[PBEsol+D3(BJ)] CsBa2PBr2 in P-6m2: effective mass of electrons = 0.38 mₑ